Computed values

Calculations on Na5InO4 in P2/m with DFT-LDA yield a computed direct band gap of 1.456 eV.
Calculations on Ga4NP2As in Pmm2 with DFT (PBEsol) yield a lowest optical phonon frequency at Γ (imaginary shown as negative) of 71.01 cm^-1.
With r2SCAN meta-GGA, we obtain for 15R-ZnS in R3m (+1.2% uniaxial strain along [11-20]) an εs of 8.5. In the lab, unstrained ZnS (cubic, F-43m) shows a static permittivity of 8.32.
With r2SCAN+D3(BJ), we obtain for Bi2Se2IBr in Pm (+0.8% strain applied along the [001] axis) (remark: without LO-TO splitting) a highest optical phonon frequency at Γ of 179 cm^-1.
With r2SCAN-L, we obtain for TiTaSi in P4/nmm a cell volume per atom of 16.6 Å3/atom.
Calculations on SrAg2Al3 in P6/mmm with r2SCAN meta-GGA yield a cell volume per atom of 20.2 Å3/atom.
With HSEsol, we obtain for NaCaCdP in F-43m a computed direct band gap of 0.161 eV.
Calculations on CaAg2Ga3 in P6/mmm (keeping the CaPd2Ga3 lattice) with optB88-vdW yield a computed bandgap energy of 0.00 eV.
With PET-OMat-S (machine-learned potential), we obtain for YNiCuZn in R3m an enthalpy of formation of -0.33 eV atom⁻¹.
With r2SCAN meta-GGA, we obtain for Sr2H2O2ClBr in P3m1 a harmonic mean of the directional hole effective masses of 1.452 mₑ.
Calculations on VSiSb in P4/nmm with r2SCAN meta-GGA yield a ρ0λ along c of 71.08 10⁻¹⁶ Ω m².
With vdW-DF2, we obtain for HfZr3V4Ge4 in I4mm an enthalpy of formation of -0.46 eV atom⁻¹.